{"formula": "monoclinic Cd8Sb2Te5(111)", "sg": "No. 15", "xc": "r2SCAN+rVV10", "remark": "may be polar", "surface energy [J/m²]": 0.4}
{"formula": "trigonal CrFe2(12-31)", "sg": "No. 164", "xc": "DFT (r2SCAN)", "surface energy [J/m²]": 2.5}
{"formula": "monoclinic FeReO5(11-1)", "sg": "No. 9", "xc": "r2SCAN+U+rVV10", "remark": "perhaps lowered by a distortion", "surface energy [J/m²]": 0.6}
{"formula": "trigonal Sc3Sn4N2(0001)", "sg": "No. 164", "xc": "r2SCAN+rVV10", "surface energy [J/m²]": 0.4}
{"formula": "orthorhombic Ba3SrAg8Si4S16(100)", "sg": "No. 22", "xc": "r2SCAN+rVV10", "surface energy [J/m²]": 0.5}
{"formula": "HfZn", "sg": "Pm-3m", "case": "(100) surface", "xc": "DFT (r2SCAN)", "surface energy [J/m²]": 2.1}
{"formula": "triclinic LiMgZn12AlGeF32(010)", "sg": "No. 1", "xc": "r2SCAN+rVV10", "surface energy [J/m²]": 0.6}
{"formula": "orthorhombic Ho2AlGe2(011)", "sg": "No. 71", "xc": "DFT (r2SCAN)", "surface energy [J/m²]": 1.1}
{"formula": "monoclinic Cs4Cu2Mg2Ga2Se5S3(010)", "sg": "No. 5", "xc": "DFT (r2SCAN)", "surface energy [J/m²]": 0.2}
{"formula": "rhombohedral GaSeBr(01-15)", "sg": "No. 160", "xc": "r2SCAN+rVV10", "remark": "may be polar", "surface energy [J/m²]": 0.6}
{"formula": "rhombohedral Ba2RhPd(0001)", "sg": "No. 166", "xc": "DFT (r2SCAN)", "surface energy [J/m²]": 0.1}
{"formula": "BiTaO4", "sg": "P-1", "case": "(1-20) surface", "xc": "DFT (r2SCAN)", "surface energy [J/m²]": 0.8}
{"formula": "orthorhombic TiTaAl2(001)", "sg": "No. 59", "xc": "DFT (r2SCAN)", "surface energy [J/m²]": 1.7}
{"formula": "cubic ZrVCu4(211)", "sg": "No. 216", "xc": "DFT (r2SCAN)", "surface energy [J/m²]": 1.9}
{"formula": "rhombohedral Sr3Lu4O9(01-12)", "sg": "No. 146", "xc": "DFT (r2SCAN)", "surface energy [J/m²]": 1.1}
{"formula": "orthorhombic Li2TaO3(101)", "sg": "No. 71", "xc": "DFT (r2SCAN)", "surface energy [J/m²]": 1.0}
{"formula": "Cs2TaVN4", "sg": "F-43m", "case": "(331) surface", "xc": "DFT (r2SCAN)", "remark": "may be polar", "surface energy [J/m²]": 1.3}
{"formula": "SrCaGe", "sg": "Pnma", "case": "(102) surface", "xc": "r2SCAN+rVV10", "surface energy [J/m²]": 0.9}
{"formula": "tetragonal Ta4MnSi3(001)", "sg": "No. 140", "xc": "DFT (r2SCAN)", "surface energy [J/m²]": 2.8}
{"formula": "SrLaAlTiO6", "sg": "R3", "case": "(10-14) surface", "xc": "DFT (r2SCAN)", "surface energy [J/m²]": 1.4}
{"formula": "rhombohedral Pb4PtIr3O14(10-11)", "sg": "No. 166", "xc": "DFT (r2SCAN)", "surface energy [J/m²]": 1.1}
{"formula": "cubic TaIr7(110)", "sg": "No. 225", "xc": "DFT (r2SCAN)", "surface energy [J/m²]": 3.1}
{"formula": "cubic Mg3Cu2(100)", "sg": "No. 213", "xc": "DFT-LDA", "surface energy [J/m²]": 1.2}
{"formula": "triclinic Cs6Pb5GaBr18(014)", "sg": "No. 2", "xc": "r2SCAN+rVV10", "surface energy [J/m²]": 0.2}
{"formula": "cubic MgWO4(211)", "sg": "No. 215", "xc": "DFT (r2SCAN)", "surface energy [J/m²]": 0.7}
{"formula": "monoclinic Ir2Ge5(100)", "sg": "No. 15", "xc": "DFT (r2SCAN)", "surface energy [J/m²]": 0.8}
{"formula": "orthorhombic BeRe3N6(001)", "sg": "No. 36", "xc": "DFT (r2SCAN)", "surface energy [J/m²]": 0.9}
{"formula": "tetragonal TlAgZnSiS4(101)", "sg": "No. 82", "xc": "r2SCAN+rVV10", "surface energy [J/m²]": 0.4}
{"formula": "PbMgAl2Mo3O11", "sg": "P63mc", "case": "(11-22) surface", "xc": "DFT (r2SCAN)", "remark": "may be polar", "surface energy [J/m²]": 1.8}
{"formula": "triclinic Zn7Sn(SH)8Cl8(12-1)", "sg": "No. 1", "xc": "DFT (r2SCAN)", "remark": "perhaps lowered by a distortion", "surface energy [J/m²]": 0.2}
{"formula": "Zn5Ga16Sn3SbAs23", "sg": "P1", "case": "(100) surface", "xc": "DFT (r2SCAN)", "surface energy [J/m²]": 0.6}
{"formula": "D022 TaPt3(116)", "xc": "DFT (r2SCAN)", "surface energy [J/m²]": 2.4}